DFT results

According to DFT-r2SCAN, the (01-18) surface of Nb2OsIrSn2 in R3m has a surface energy of 2.02 J/m².